First-principles data

[r2SCAN+rVV10] cubic zinc-blende AlN with Hf substituted on 12.5% of the cation sites and 4.17% of the cation sites left vacant for charge compensation, stress-free, one quasi-random Al40Hf6N48 cell (remark: not checked against measurements): unit-cell dimension a = 4.426 Å
[ωB97X-D3(BJ)] gaseous W(CO)2(PH3), name: dicarbonyl(phosphine)tungsten: ZPE = 1.233 eV
[HISS] fluorine substituting for oxygen in amorphous indium gallium oxide with In:Ga = 2:1, at an O site originally bonded to Ga at 1.83 Å, In at 2.03 Å, In at 2.11 Å, Fermi level at the conduction band minimum, against ½F2 and ½O2 (remark: a learned potential made the glass; not checked against measurements; one site in one model): E^f (q = +1) = -0.59 eV
[r2SCAN with semicore states] low-density amorphous structure of InGaZnO₄ at 5.53 grams per cubic centimetre, O atom (bonded to 2 In and 1 Ga at 1.85 to 2.19 Å), defect-free, quenched sample 6 (remark: such values missed their lab check; a learned potential made the glass): C_Q(¹⁷O) = 4.20 MHz
[rev-vdW-DF2] RuZn₃ in I4/mmm (remark: not checked against measurements): harmonic ΔG of formation at 200 °C = -0.104 eV/atom, harmonic ΔG of formation at 300 °C = -0.099 eV/atom, harmonic ΔG of formation at 400 °C = -0.095 eV/atom
[HSE06] Nb₅N₆ in P6₃/mcm, r2SCAN structure: (ρ₀λ)_a, constant mean free path = 21.5 ×10⁻¹⁶ Ω m², resistivity–mean free path product for transport along c, constant-λ approximation = 14.6 ×10⁻¹⁶ Ω m², ratio λ/⟨σ⟩ of mean free path to direction-averaged conductivity (constant λ) = 18.6 ×10⁻¹⁶ Ω m²
[r²SCAN] Ag at the Σ3 (112)[1-10] symmetric tilt grain boundary in fcc Cu, substituting for Cu 2.5 Å from the boundary plane, one solute atom per 0.63 nm² (remark: this method missed its lab check): segregation energy relative to a substitutional site in bulk Cu (negative = favorable segregation) = -0.09 eV
[RPBE//rev-vdW-DF2] adsorbed HCOOH on Mo(110) (remark: the same calculation in rev-vdW-DF2 missed its lab check on binding energies): free energy of adsorption with harmonic vibrational contributions at 200 °C and 10 Pa = 0.65 eV, free energy of adsorption with harmonic vibrational contributions at 300 °C and 10 Pa = 0.92 eV, free energy of adsorption with harmonic vibrational contributions at 400 °C and 10 Pa = 1.19 eV